formula, symmetry, method, mean electron effective mass [m_e]
C20H13BrO5, P-1, r2SCAN+rVV10, 10.00
Tl3PaV2Te6, C2/m, r2SCAN+rVV10, 34.00
C10H11NO2S, P-1, r2SCAN+rVV10, 2.40
C16H8Ag2F6N2O4, C2/c, r2SCAN+rVV10, 3.50
CaAcTcN4, P21/m, DFT-r2SCAN, 1.30
Tl2Ni3S4, Fmmm, DFT-r2SCAN, 0.63
SrB2O(OH)6·2H2O, P-1, r2SCAN+rVV10, 0.55
KCrVCl6, P-31c, r2SCAN+U+rVV10, 28.00
Cs2TiSeS2, Cmcm, r2SCAN+rVV10, 1.10
LaTmS3, P2_1/m, DFT-r2SCAN, 0.50
ZrTeS4, P2/m, r2SCAN+rVV10, 0.56
Dy2O3, Ia-3, DFT-r2SCAN, 0.51